1. AuHfPd2 (I4/mmm): DFT-PBEsol D(E) averaged from about 0.2 eV below to about 0.2 eV above EF 0.301 states/eV per atom, average Fermi velocity 6.352 10⁵ m/s, Hill-averaged shear modulus GH 80.70 GPa, aggregate Young's modulus Y (VRH) 212.9 GPa, C11 263.8 GPa, C12 171.3 GPa
2. Ca6GaInO2 (Fm-3m): DFT-PBEsol D(E) averaged from about 0.2 eV below to about 0.2 eV above EF 0.736 states/eV per atom
3. AlCu2Mo (P2/m): DFT-PBEsol D(E) averaged from about 0.2 eV below to about 0.2 eV above EF 0.488 states/eV per atom, average Fermi velocity 3.704 10⁵ m/s, Hill-averaged shear modulus GH 43.80 GPa, aggregate Young's modulus Y (VRH) 121.0 GPa, orientationally averaged unscreened plasma frequency 4.681 eV, orientation-averaged ρλ product 12.38 10⁻¹⁶ Ω m²
4. Ta2Nb2CN (P3m1), +2% biaxial strain in the (11-20) plane: vdW-DF3-opt1 D(E) averaged from about 0.2 eV below to about 0.2 eV above EF 0.396 states/eV per atom, E(ε) − E(0) 15.81 meV atom⁻¹, ⟨σ∥⟩ (tension positive) 9.432 GPa
5. HfTiZn2 (P4mm), on the lattice of HfTiAg2: r2SCAN+SOC D(E) averaged from about 0.2 eV below to about 0.2 eV above EF 0.659 states/eV per atom, average Fermi velocity 3.625 10⁵ m/s
6. InBSb2 (P-4m2): TM D(E) averaged from about 0.2 eV below to about 0.2 eV above EF 0.127 states/eV per atom
7. BaLa (P-6m2): GAM D(E) averaged from about 0.2 eV below to about 0.2 eV above EF 3.636 states/eV per atom
8. InSb2ScTe6 (R3m): LAK D(E) averaged from about 0.2 eV below to about 0.2 eV above EF 0.194 states/eV per atom
9. Pt2CuAl (I4/mmm): SCAN D(E) averaged from about 0.2 eV below to about 0.2 eV above EF 0.237 states/eV per atom, average Fermi velocity 10.12 10⁵ m/s
10. Nb2Pt (I4/mcm): DFT-r2SCAN D(E) averaged from about 0.2 eV below to about 0.2 eV above EF 0.861 states/eV per atom, orientationally averaged unscreened plasma frequency 3.556 eV, ωp (basal plane) 3.437 eV, bare c-axis plasma frequency ωp,c 3.783 eV, orientation-averaged ρλ product 13.60 10⁻¹⁶ Ω m², ab-plane ρ × λ 14.41 10⁻¹⁶ Ω m²
11. CdCuTiZn (Pmmm), on the lattice of TiCuZnAl: optB88-vdW D(E) averaged from about 0.2 eV below to about 0.2 eV above EF 1.097 states/eV per atom, average Fermi velocity 2.947 10⁵ m/s
12. Hf2S2Se4Ta (P3m1): r2SCAN+rVV10 D(E) averaged from about 0.2 eV below to about 0.2 eV above EF 0.291 states/eV per atom
13. Hf2NTi (Immm): DFT-HSE06 D(E) averaged from about 0.2 eV below to about 0.2 eV above EF 0.336 states/eV per atom, average Fermi velocity 5.029 10⁵ m/s
14. Mn4PtTa (F-43m): DFT-HSE06 D(E) averaged from about 0.2 eV below to about 0.2 eV above EF 0.524 states/eV per atom
15. Fe2MnNZn (P4/mmm): DFT-r2SCAN D(E) averaged from about 0.2 eV below to about 0.2 eV above EF 0.463 states/eV per atom, spin polarization near the Fermi level -66.65 %, largest single-site spin moment (m_max) 3.222 Bohr magnetons
16. AgAlY (P-62m), on the lattice of YCuAl: rev-vdW-DF2 D(E) averaged from about 0.2 eV below to about 0.2 eV above EF 0.455 states/eV per atom
17. BaLa3Pd (Pm-3m), on the lattice of BaSr3Pd: AM05 D(E) averaged from about 0.2 eV below to about 0.2 eV above EF 2.280 states/eV per atom
18. HfWGaC (P-3m1): revTPSS D(E) averaged from about 0.2 eV below to about 0.2 eV above EF 0.353 states/eV per atom
19. Al3VZr2 (R-3m), +2.4% uniaxial strain along [0001], other dimensions held: DFT-HSE06 D(E) averaged from about 0.2 eV below to about 0.2 eV above EF 0.431 states/eV per atom, spin polarization near the Fermi level 13.79 %, largest single-site spin moment (m_max) 2.101 Bohr magnetons, E(ε) − E(0) 7.401 meV atom⁻¹, axial stress under uniaxial loading (tensile positive) 5.290 GPa
20. TiTaAlC (P63mc): DFT-HSE06 D(E) averaged from about 0.2 eV below to about 0.2 eV above EF 0.268 states/eV per atom
21. Cu2MgSr (R-3m): BLYP D(E) averaged from about 0.2 eV below to about 0.2 eV above EF 0.479 states/eV per atom, average Fermi velocity 6.929 10⁵ m/s
22. CaPt3B (P4mm): HSEsol D(E) averaged from about 0.2 eV below to about 0.2 eV above EF 0.265 states/eV per atom
23. Mg5Sc3 (I4/mmm): HISS D(E) averaged from about 0.2 eV below to about 0.2 eV above EF 0.603 states/eV per atom
24. Nb2PbC (P63/mmc), on the lattice of Nb2GaC: DFT-HSE06 D(E) averaged from about 0.2 eV below to about 0.2 eV above EF 0.328 states/eV per atom